First-principles data

Crystal  Symmetry  System  Theory  Result
triclinic selenium monosulfide  P1, no. 1  +2% (001) biaxial strain  HSE06+D3  longest distance from S to its first shell of neighbours 2.206 Å; strain normal to the (001) plane -0.221 %
TaW3S4Se4  Imm2  -  r2SCAN+D3(BJ)  longest distance from S to its first shell of neighbours 2.427 Å
Sc4S3  Cmmm  -4.5% biaxial strain in the (001) plane  DFT (r2SCAN)  longest distance from S to its first shell of neighbours 2.559 Å; strain normal to the (001) plane 3.554 %
monoclinic Ti2ZrMoS8  P2/m, no. 10  -0.75% uniaxial deformation along [100]  rVV10  longest distance from S to its first shell of neighbours 2.541 Å; mean transverse strain 0.136 %
SbS2  C2/m  +3% biaxial strain in the (001) plane  r2SCAN+D3(BJ)  longest distance from S to its first shell of neighbours 2.772 Å; strain normal to the (001) plane -3.469 %